Simulation summary

formula & space group & theory & B$_0$ [GPa] & measured \\
\hline
Ti$_4$Re$_3$Cu & Im$\bar{3}$m & r²SCAN & 217 & - \\
Be2As2O7 & Pm & r²SCAN+rVV10 & 133 & - \\
YSe$_2$ & P4/nmm & GGA-PBE & 76 & - \\
orthorhombic BaCl$_2$ & - & r²SCAN & 33 & bulk modulus = 47.2 GPa \\